Computed values

| formula | symmetry | method | net moment [μB/atom] |
|---|---|---|---|
| Cu₂Co | P6̄m2, no. 187 | HSEsol | 0.6 |